Calculated properties

According to CCSD(T)//ωB97X-D3(BJ), the splitting of a free SiCl2(OH) molecule into neutral SiCl(OH) and Cl fragments (remark: not checked against measurements) has a bond dissociation energy at 0 K of 2.65 eV.